First-principles data

Calculations on In₂SbAs [P4/mmm] with r2SCAN meta-GGA yield a DOS within ~0.4 eV of E_F of 0.521 states/eV per atom, an ω_max(Γ) of the simulation cell of 160.3 cm^-1 and an energy relative to the composition-weighted average of InAs and InSb in their Fm3̄m forms of 46.87 meV per atom. Calculations on Sr₂IrPtCN [F222] with r2SCAN meta-GGA yield a DOS within ~0.4 eV of E_F of 0.298 states/eV per atom and an ω_max(Γ) of the simulation cell of 970.2 cm^-1. With TM, we obtain for BaCaAu₄Si₄ [Cmmm] a DOS within ~0.4 eV of E_F of 0.333 states/eV per atom and an energy relative to the composition-weighted average of CaAu₂Si₂ and BaAu₂Si₂ in their I4/mmm forms of 13.20 meV per atom. Calculations on MnRu2Al [R-3m] with r2SCAN meta-GGA yield a DOS within ~0.4 eV of E_F of 0.505 states/eV per atom and a highest spin moment of any atom of 3.028 μB.